formula	symmetry	theory	remark	result
C18H18BNO	P-1	r²SCAN+rVV10	-	nearest-neighbour C–H distance 1.08 Å; C–C nearest-neighbor distance 1.33 Å; nearest-neighbour C–N distance 1.34 Å; nearest-neighbour C–O distance 1.34 Å; nearest-neighbour B–N distance 1.58 Å
PrGeSi	Imma	r2SCAN	-	⟨V_Bader⟩(Pr) 21.4 Å³; ⟨V_Bader⟩(Ge) 23.8 Å³; ⟨V_Bader⟩(Si) 21.7 Å³
PdZr2S4	Cm	r²SCAN shifted to the HSE06 gap	-	n∞ 3.33; clamped-ion dielectric permittivity ε(∞) 11.1; refractive index at 589 nm 3.82; optical birefringence (λ → ∞) 0.143; optical anisotropy Δn (589 nm) 0.303; optical absorption edge at 1 μm⁻¹ (direct transitions only) 1.32 eV
BaSrNCl	R-3m	r²SCAN + SOC	-	valence-band spin splitting Δv 0.00 meV; valence-band spin-splitting constant 0.00 eV Å; conduction-electron spin splitting 0.00 meV; spin-splitting parameter α of the conduction band 0.00 eV Å
AgSnSbSe3	P21/m	r²SCAN+rVV10	-	absolute value of the nuclear quadrupole coupling constant of antimony 92.7 MHz; highest ν_NQR(Sb) 27.6 MHz
tetradymite-type Sb2Te2Se	R-3m	r²SCAN+rVV10	-	hole effective mass in the ab plane 0.14 mₑ; hole effective mass along [001] 0.12 mₑ
ordered LaSe0.75S0.25	Pm-3m	r²SCAN+rVV10	metallic, and in good metals electrons carry most of the heat	κe at 300 K (Wiedemann–Franz, r2SCAN) 33 W/mK; B/G 2.14; speed of sound (longitudinal) 4.51 km s⁻¹; transverse acoustic velocity 2.42 km s⁻¹; Debye-averaged speed of sound 2.70 km s⁻¹; Debye temp. 267 K; amorphous limit of the lattice thermal conductivity 0.57 W/mK
ThRhSi3	I4mm	r2SCAN	-	intraband plasma frequency 4.00 eV; root-mean-square Fermi velocity 5.90 ×10⁵ m/s; ρ·λ 19.5 ×10⁻¹⁶ Ω m²; lowest plasma frequency ωp 2.77 eV; maximum plasma frequency 4.49 eV; resistivity scaling figure of merit ρλ for the best axis 16.3 ×10⁻¹⁶ Ω m²
Ti5C4O	Immm	r2SCAN	-	worst-axis ρ0λ 28.6 ×10⁻¹⁶ Ω m²
Na2PuBr6	Pnnm	r²SCAN+U	-	nearest-neighbour Pu–Br distance 2.77 Å; nearest-neighbour Na–Br distance 2.94 Å
BaCa2ZnS4	Cmcm	r2SCAN	-	⟨V_Bader⟩(Ba) 26.8 Å³; ⟨V_Bader⟩(Ca) 13.3 Å³; ⟨V_Bader⟩(Zn) 12.7 Å³; ⟨V_Bader⟩(S) 32.0 Å³
Er2Re3Si5	P4/mnc	r2SCAN	-	electronic density of states N(EF) with SO coupling 0.36 per eV per atom
Sr2Ca2Sb2O	I4/mmm	r²SCAN+rVV10	-	B/G 1.41; speed of sound (longitudinal) 4.72 km s⁻¹; transverse acoustic velocity 2.85 km s⁻¹; Debye-averaged speed of sound 3.15 km s⁻¹; Debye temp. 311 K; amorphous limit of the lattice thermal conductivity 0.64 W/mK
Ni13Cu3	Amm2	r2SCAN	-	g(EF) 1.20 per eV per atom
NaTl2MnBr6	P-1	r²SCAN+U+rVV10	-	m*h (6° off [1−1−1]) 1.5 mₑ; effective mass of holes at 15° to the a-axis 2.9 mₑ; m*h (16° off [01−1]) 3.6 mₑ
C16H6S6	C2/c	r²SCAN+rVV10	-	electron mass parallel to the b-axis 4.7 mₑ; conduction-band effective mass 9° off the bc-plane normal 6.5 mₑ; electron effective mass at 9° from the c axis 37 mₑ